Calculated properties

At the r²SCAN with spin–orbit coupling level, Co3Ni3Pt (P63/m) shows a magneto-crystalline anisotropy energy density K_MCA of 1.09 MJ/m³, a magnetocrystalline anisotropy energy of 0.091 meV per magnetic atom, a magnetocrystalline anisotropy field μ₀H_A of 2.2 T, a magnetic hardness parameter κ of 0.95 and a theoretical (BH)_max of 300 kJ/m³.

At the r²SCAN with spin–orbit coupling level, V₅Mo₄Ni (P4/mmm) shows a magneto-crystalline anisotropy energy density K_MCA of -0.054 MJ/m³ and a magnetocrystalline anisotropy energy of -0.016 meV per magnetic atom.

According to r²SCAN with spin–orbit coupling, MoCo₂Ru (Pmm2) has a magneto-crystalline anisotropy energy density K_MCA of 0.18 MJ/m³ and a magnetocrystalline anisotropy energy of 0.028 meV per magnetic atom.

At the r²SCAN with spin–orbit coupling level, MnNi₁₄Pt (Amm2) shows a magneto-crystalline anisotropy energy density K_MCA of 0.12 MJ/m³ and a magnetocrystalline anisotropy energy of 0.0091 meV per magnetic atom.